DFT results

Calculations on PrCd3O5 (space group Cmcm, orthorhombic) with r2SCAN (remark: 4f moments left out; the magnetic order is undecided) yield a maximum atomic magnetic moment μ_max of 0.22 μB, a magnetization of 0.09 T, an absolute spin polarisation at the Fermi level of 80 % and an energy by which FM order is favored over the best competing order of 3 meV per magnetic atom. Calculations on a (211)-oriented cubic ZrO2 surface (space group Fm-3m, cubic) with r2SCAN yield a surface energy γ of 1.41 J m-2. Experimentally, ZrO2 (monoclinic, P21/c) has a mean surface energy of 1.9 J/m² (surface enthalpy, derived from calorimetric data). Calculations on Ru3In2Sn5 (space group I-43m, cubic) (spin-unpolarized) with r2SCAN yield a mean atomic volume of 20.8 A^3/atom. With r²SCAN+U, we obtain for CoThCl6 (space group C2/c, monoclinic) a mean atomic volume of 25.9 A^3/atom. With r²SCAN+rVV10, we obtain for CoNi2Zn2P2S2 (space group R-3m, rhombohedral) a formation energy of -0.46 eV per atom. With r2SCAN, we obtain for Ti2VCoZnSi (space group P21/m) a mean atomic volume of 13.8 A^3/atom. Calculations on CoCrZrO5 (space group P21/c, monoclinic) with r²SCAN+U yield a formation energy of -2.50 eV per atom. Calculations on β-GeS2 (spin-unpolarized) with r²SCAN+rVV10 yield a calculated minimum direct energy gap of 2.72 eV. Calculations on ZnVO2 (space group R-3m) with r2SCAN yield a K0 of 190 GPa. With r2SCAN, we obtain for PdAl2O4 (space group C2/m) a mass density of 5.19 g/cm³, an energy relative to competing phases of 72 meV/atom, a cohesive energy (E_coh) of 5.69 eV per atom and a N(EF) of 0.07 per eV per atom. With r²SCAN+rVV10, we obtain for TiRh3Bi12 (space group R-3, rhombohedral) a formation energy of -0.09 eV per atom. Calculations on Ti3Nb2Mn6Zn (space group P-1, triclinic) (double counting: fixed, bands: r2scan, kelvin: 600) with r²SCAN+DMFT at 600 K with a fixed double counting yield a share of the density of states projected onto magnetic ions at the poorer gap edge in dynamical mean-field theory (0 if there is no gap or a wide band sets it) of 0.00 %. With r2SCAN, we obtain for YTiN (space group P63/mmc, hexagonal) a calculated band gap Eg of 0.00 eV. With r²SCAN+rVV10, we obtain for Ca7Cd25Al16As16S32 (space group R3m, rhombohedral) a mean atomic volume of 23.1 A^3/atom. Calculations on cubic N2O4 (spin-unpolarized) with r²SCAN+rVV10 yield a mass density of 2.09 g/cm³ and a cohesive energy (E_coh) of 3.73 eV per atom. As measured, N2O4 (solid, Im-3) has a density of 1.979 g/cm³ (78 K). With r²SCAN+rVV10, we obtain for the (210) surface of MnS2 (space group Fd-3m) a surface energy γ of 0.92 J m-2.